Computed values

Compound & Space group & System & Functional & Remark & Result \\
\hline
Si(100)-(2×1) with the dangling bond of every dimer atom saturated by one H & - & C atom (in C6H15O3Si; bonded to 2 H, O and C; one of 3 alike) of the adsorbed product of the step Si-H* + Si(OEt)4 → Si-Si(OEt)3* + EtOH, coverage 0.85 per nm² & r2SCAN ΔSCF on r2SCAN+rVV10 geometries & its lab check passed, but had no case like this; the product may have lower forms & BE(C 1s) relative to E$_{vac}$ of the surface prior to adsorption (single-line experimental calibration) 291.06 eV \\
Ir on W's site in amorphous W39Si23N38 & - & mean over sites & r2SCAN meta-GGA & not checked against measurements; a learned potential made the glass; sites were chosen for an easy hop of the host's atom & attractive interaction energy with a neighbouring W vacancy (negative if repulsive) -0.16 eV; energy barrier for hopping into an adjacent W vacancy 1.47 eV; activation energy of the vacancy hop relative to that of W itself (difference in barriers minus vacancy binding) 0.02 eV \\
3C-SiC & F$\bar{4}$3m, #216 & Mo dopant on a Si site, charge +2, no free-carrier scattering, 1e20 defects/cm³ & r2SCAN + T-matrix and Boltzmann transport & this method missed its lab check on dopants that give free carriers; the defect's scattering is probably a little low; may not be converged in the phonon mesh & phonon thermal conductivity at 300 K with mean free paths limited to 20 nm by boundary scattering 28.3 W/(m K); phonon thermal conductivity at 300 K with mean free paths limited to 100 nm by boundary scattering 57.7 W/(m K); phonon thermal conductivity at 300 K with mean free paths limited to 1000 nm by boundary scattering 92.1 W/(m K) \\
the reaction Ru(tmm)(CO)3* → Ru(CO)3* + tmm* on Ru(0001) precovered with 10.1 H per nm² & - & 1.59 nm² cell, tmm: trimethylenemethane & harmonic transition-state theory on optB88-vdW//rev-vdW-DF2 & the same calculation in rev-vdW-DF2 missed its lab check on clean surfaces' barriers; the search may have missed a lower arrangement of the layer; DFT didn't follow the whole path; may be too fast, as any rise to the separated fragments isn't counted & log₁₀ of the reaction probability per gas-surface collision at 300 °C, without blocking by the layer 0.0 \\
InGaZnO$_{4}$ with an amorphous structure & - & O atom (neighbours Zn at 1.93 Å (which has 4 O), Zn at 1.97 Å (4 O), Zn at 2.10 Å (4 O), In at 2.10 Å (5 O); 2.32 Å from the defect) at an O vacancy holding one H (charge -1; as H on metal; the missing O was bonded to 1 Ga and 3 Zn; nearest metals Zn at 1.8 Å, Zn at 1.9 Å, Zn at 2.0 Å, Ga at 3.0 Å and In at 3.3 Å) & r2SCAN meta-GGA & such values missed their lab check; a learned potential made the glass; it may ionize in a larger cell; metals trap two of the electrons, and in HSE06 such forms are almost never as stable as charge +1; the sign means little, as η is near 1 & nuclear quadrupole coupling constant C_Q of ¹⁷O 2.40 MHz; quadrupolar asymmetry 1 \\
NF3 adsorbed on Si0.5Ge0.5(100)-(2×1), with one Cl on each dimer atom & - & coverage 0.82 per nm², intact & ωB97M-V//r2SCAN+rVV10 & not checked against measurements; one random arrangement of the alloy; at best metastable, as a reacted form is lower in r2SCAN+rVV10 & E$_{ads}$ (negative for stable adsorption) -0.16 eV \\
amorphous multicomponent oxide with In, Ga and Zn cations in a mole ratio of 2:1:2 & - & O atom (of those within 4 Å) whose 1s level changes most at an O vacancy holding one H (charge -1; with two electrons trapped on metals) & LAK ΔSCF on r2SCAN geometries & not checked against measurements; a learned potential made the glass; without the cell's charged background, about 0.2 eV higher per unit of positive charge; most sites may ionize in a larger cell; some sites aren't minima in HSE06; some sites include a lasting rearrangement of the glass; most sites are probably less stable than at charge +1 & O 1s BE shift vs. the defect-free film's O mean (average of 10 sites) -0.21 eV; O 1s core-level shift (CLS) from the mean O 1s BE of the defect-free film, minimum across 10 sites -0.94 eV; XPS binding-energy shift of O 1s from the oxygen average in the defect-free film (highest value among 10 sites) 0.61 eV \\
isolated neutral Sc–Y atom pair & - & lowest electronic state found, relative to the separate atoms & scalar-relativistic LDA & not checked against measurements & energy relative to the separated atoms at R = 0.6 Å 827.6 eV; energy relative to the separated atoms at R = 0.7 Å 505.4 eV; energy relative to the separated atoms at R = 0.8 Å 314.7 eV; energy relative to the separated atoms at R = 0.9 Å 195.9 eV; energy relative to the separated atoms at R = 1 Å 125.9 eV; energy relative to the separated atoms at R = 1.1 Å 81.51 eV \\